Simulation summary

| Formula | Space group | System | Method | Remark | Result |
|---|---|---|---|---|---|
| CaPt6B2 | P6/mmm | (10-11) surface, 7.2 Å film | HSE06 | - | density of states within about 0.2 eV of the Fermi level 0.383 states/eV per atom |
| MgZnS2 | P-4m2 | Sb-for-Zn substitution (Sb_Zn), on 1 of 8 sublattice sites | r2SCAN | - | lattice constant a 4.007 Å; lattice constant c 5.423 Å; mean distance from the doped site to its 4 nearest neighbours 2.722 Å; change in volume per atom 3.203 % |
| vanadium(IV) oxide (110) | Cmcm | 14.0 Å thick | PBEsol | - | net moment 0.33 μB/atom |
| SrCa3S2Cl4 | Pm | - | rVV10 | - | hole mass (harmonic mean over directions) 1.017 m_e; shear modulus (Hill average) 14.20 GPa; Young's modulus (Hill average) 36.15 GPa; highest zone-centre vibration of the computed cell 273.3 cm⁻¹; energy of mixing from Ca2SCl2 and Sr2SCl2 in the R-3m structure 6.703 meV/atom; Poisson's ratio (Hill average) 0.273 |
| RhNiSi3Ge | Pm | - | MACE-MPA-0 (machine-learned potential) | - | transverse speed of sound in a polycrystal 2.200 km/s; elastic Debye temperature 300.6 K |
| Nb2TiMoC4 (100) | I-4m2 | 6.6 Å thick | PBEsol | - | surface energy 1.67 J/m2 |
| La2Pt2SbP | P3m1 | (11-20) surface, 8.8 Å film | HSE06 | - | calculated smallest direct gap 0.532 eV |
| La2ZnRhO6 | P21/c | - | HSE06 | - | net moment 0.10 μB/atom |
| Ti2ZnN | P63/mmc | Mo substituting for Zn, 1 in 8 | r2SCAN+rVV10 | - | density of states within about 0.4 eV of the Fermi level 0.584 states/eV per atom |
| MoReS4 | Pm | 2D sheet, 1L | rev-vdW-DF2 | - | hole mass (harmonic mean over directions) 1.000 m_e |
| Pd8AuZn2 | C2/m | - | HSE06 | - | calculated band gap 0.00 eV |
| RaMnTeO6 | P312 | neutral Ra interstitial (Ra_i), 27-atom host supercell | PBEsol+U | doubtful: the moment doesn't fit the electron count, so bands are partly filled on this k-mesh | net spin moment of the cell 9.445 μB; largest spin moment on one atom 3.296 μB |
| Sr4Mg3Zn2 | - | film, in (110) orientation,, ≈8-Å-thick layer with the outermost Zn substituted by In, indices in the ordered crystal's lattice basis | HSE06 | - | calculated band gap 0.00 eV |
| Fe2Ir (100) | C2/m | 8.3 Å thick | r2SCAN | - | density of states within about 0.2 eV of the Fermi level 0.710 states/eV per atom; spin polarisation near the Fermi level -33.51 %; largest spin moment on one atom 3.179 μB |
| zinc gallium oxide spinel | - | Ni-for-Zn substitution (Ni_Zn), on 1 of 4 sublattice sites | HSE06 | - | calculated gap between filled and empty levels 3.188 eV; net spin moment of the cell 2 μB; largest spin moment on one atom 1.749 μB |
| Ba2AuInO4 | P4/mmm | Hg substituting for Au, 1 in 4 | DD-r2SCANH | - | calculated gap between filled and empty levels 1.470 eV; net spin moment of the cell 1 μB; largest spin moment on one atom 0.253 μB |
| Ba2AuO2Br (11-20) | R-3m | 4.3 Å thick | SCAN+rVV10 | - | electron affinity 1.03 eV |
| Pt2PdNi4 | R3m | (11-20) surface, 6.6 Å film | r2SCAN | - | work function 4.64 eV |
| cristobalite-type germanium(IV) oxide (001) | P41212 | 10.8 Å thick | MACE-MPA-0+D3(BJ) (machine-learned potential) | - | surface energy 1.51 J/m2 |
| LiMgCu12Al2 | Imm2 | - | r2SCAN | - | volume 12.2 Å³/atom |
| Ni2AgCu5 | Pmm2 | - | EAM (force field) | - | bulk modulus 125 GPa |
| ScRhCuAl | F-43m | (110) surface, 13.1 Å film | SG4 | - | density of states within about 0.2 eV of the Fermi level 0.601 states/eV per atom |
| CaCu9Cd2 | - | film, in (100) orientation,, t ≈ 8 Å, outermost Cd atoms replaced with Hg | r2SCAN | - | density of states within about 0.2 eV of the Fermi level 0.367 states/eV per atom |
| Bi2InO4F | C2/m | - | SevenNet-l3i5 (machine-learned potential) | without LO-TO splitting | top optical phonon 489 cm-1 |
| Sc2Mn3ZnCd3 | Cm | - | HSE06 | - | volume 16.5 Å³/atom |
| LiTlCl4 | C2/m | - | rVV10 | - | shear modulus (Hill average) 9.59 GPa; Young's modulus (Hill average) 24.86 GPa; Poisson's ratio (Hill average) 0.296 |
| La8PtGe5 | I-4 | In-for-Ge substitution (In_Ge) (site 2 of 2), on 1 of 10 sublattice sites | PET-OMAD-S (machine-learned potential) | - | substitution energy 1.01 eV |
| CoPtF6 (10-10) | R-3 | 5.8 Å thick | r2SCAN+rVV10 | - | largest spin moment on one atom 2.952 μB |
| Hf2Fe7 | C2/m | neutral O interstitial (O_i), 36-atom host supercell | r2SCAN | - | largest shift of a host atom 0.134 Å |
| LuSbO4 | P4/nbm | - | r2SCAN | - | volume 12.0 Å³/atom |
| Sc4RuZnGa2 | R-3m | Au-for-Ru substitution (Au_Ru), on 1 of 4 sublattice sites | optB88-vdW | doubtful: it includes the strain energy of another functional's geometry | substitution energy -0.38 eV |
| FeCo3Ni | R3m | Ru-for-Fe substitution (Ru_Fe), on 1 of 7 sublattice sites | PBEsol | - | lattice constant a 2.461 Å; lattice constant c 30.30 Å; mean distance from the doped site to its 12 nearest neighbours 2.496 Å; change in volume per atom 0.475 % |